| Crystal | Symmetry | Method | Result |
|---|---|---|---|
| orthorhombic MgPtCuAu | Pmmm | DFT-r2SCAN | 5d-projected electron count per Pt site in the occupied bands 9.3; Pt 5d-band center vs. EF (occupied states) -3.24 eV; 3d-projected electron count per Cu site in the occupied bands 9.8; Cu 3d-band center vs. EF (occupied states) -2.71 eV; 5d-projected electron count per Au site in the occupied bands 9.7; Au 5d-band center vs. EF (occupied states) -5.26 eV |
| rhombohedral LiMg2ReH6 | R-3m | DFT-HSE06 | calculated Eg 3.07 eV |
| orthorhombic SrSn | Cmcm | DFT-r2SCAN | N(EF) with SOC 0.37 per eV per atom |
| triclinic KCu2CrCl8 | P-1 | DFT-HSE06 | calculated Eg 2.74 eV |
| MnAl2I2Br6 | C2/m | r²SCAN+U+rVV10 | calculated min. direct gap 3.72 eV; calculated Eg^SOC 3.53 eV |
| cubic Ta6RhIr | Pm-3 | DFT-r2SCAN | Ta-site Vzz 16.1 ×10²¹ V/m²; EFG asymmetry parameter η at the Ta site 0.19; magnitude of e²qQ/h at the Ta site 1237 MHz; max. NQR freq. (Ta) 264 MHz; Rh-site Vzz 0.00 ×10²¹ V/m²; Ir-site Vzz 0.00 ×10²¹ V/m² |
| monoclinic Ba2SrAs2 | P21/c | r²SCAN+rVV10 | volume per atom 37.2 Å3/atom |
| Mn2Pd9Ag | P4/mmm | DFT-r2SCAN | average Bader volume of Mn 10.8 Å3; average Bader volume of Pd 16.0 Å3; average Bader volume of Ag 14.9 Å3 |
| C13H10N2O2 | P-1 | r²SCAN+rVV10 shifted to the HSE06 gap | static refractive index n(0) 1.79; high-frequency relative permittivity 3.20; n(589 nm) 1.84; double refraction at long wavelengths 0.504; birefringence (λ = 589 nm) 0.562; Abbe value 21 |
| trigonal TlAcUO6 | P-31c | DFT-r2SCAN | mean Bader charge on thallium atoms 1.64 e; mean Bader charge on actinium atoms 2.40 e; mean Bader charge on uranium atoms 2.98 e; mean Bader charge on oxygen atoms -1.17 e |
| cubic VZn7 | Fm-3m | DFT-r2SCAN | E_f -0.03 eV/atom |
| monoclinic Mg8AgAu2 | C2/m | DFT-r2SCAN | worst-axis ρ0λ 19.7 ×10⁻¹⁶ Ω m² |
| tetragonal Mg2TaRh5B2 | P4/mbm | DFT-r2SCAN | mean ε2 over 800–2500 nm (interband only, no Drude term) 29 |
| Ta6VPt | Pm-3 | DFT-r2SCAN | Ta 5d partial density of states at the Fermi level per eV per Ta atom 0.70; V 3d partial density of states at the Fermi level per eV per V atom 1.38; Pt 5d partial density of states at the Fermi level per eV per Pt atom 0.25 |
| tetragonal FeRu3Si2 | P4/mmm | DFT-r2SCAN | unscreened Drude plasma energy 5.02 eV; minimum unscreened ħω_p over polarizations 2.00 eV; total solar absorptance of an opaque surface 45 %; luminous transmittance of a 10 nm thick film 21 %; spectral width of the indefinite-permittivity range 0.40 eV; mean ε2 over 800–2500 nm (interband only, no Drude term) 16 |
| tetragonal Rb2Cu2MnS4 | P42/mcm | DFT-r2SCAN | copper site moment -0.13 Bohr magnetons; manganese site moment 3.17 Bohr magnetons; sulfur site moment -0.06 Bohr magnetons |